DFT results

Calculations on CsAu$_{2}$As (Cmcm, No. 63) with r2SCAN+rVV10 yield a mean electron effective mass of 0.21 m_e.
Calculations on stannite Cu$_{2}$CdGeSe$_{4}$ with r²SCAN yield a distance to the next valence band of 0.00 eV.
With r²SCAN, we obtain for VNi$_{3}$Rh (Cm, No. 8) a shear modulus of 96.0 GPa, a Young's modulus of 253 GPa, a Poisson ratio of 0.32, a density of 9.43 g/cm³, a hydrostatic bulk modulus of 233 GPa and a universal anisotropy index of 1.0.
Calculations on scheelite SmVO$_{4}$ with r²SCAN yield a mean Bader charge (Sm) of 2.30 e, a mean Bader charge (V) of 2.30 e and a mean Bader charge (O) of -1.15 e.
Calculations on V$_{25}$O$_{32}$ (P1, No. 1) with r2SCAN+U yield a computed least direct gap of 0.25 eV.
Calculations on WPt$_{3}$ (I4/mmm, No. 139) with r²SCAN yield a mean Bader charge (W) of 1.37 e and a mean Bader charge (Pt) of -0.46 e.
With r²SCAN, we obtain for Au$_{2}$HfAl (P6$_{3}$/mmc, No. 194) a shear modulus of 53.8 GPa, a Young's modulus of 145 GPa, a Poisson ratio of 0.35, a density of 13.7 g/cm³, a hydrostatic bulk modulus of 156 GPa and a universal anisotropy index of 0.07.
Calculations on C$_{26}$H$_{36}$N$_{4}$O$_{8}$Zn (P$\bar{1}$, No. 2) with r2SCAN+rVV10 shifted to the HSE06 gap yield a refractive index at 589 nm (at 30° from b) of 1.61, a refractive index at 589 nm (at 50° from a) of 1.72 and a refractive index at 589 nm (at 36° from c) of 1.83.